Computed values

Compound & Space group & Theory & Mean atomic volume [A^3/atom] \\
\hline
Cs2TcI4Br2 & C2/m & r2SCAN+rVV10 & 38.9 \\
Al2S2IBr & Cm & r2SCAN+rVV10 & 28.2 \\